Calculated properties

A (010) slab of BaAu2GeTe4 in I222 (7.9 Å film) was studied in PBEsol+D3(BJ) (remark: doubtful: it includes the strain energy of another functional's geometry), where its E_surf equals 0.48 J/m².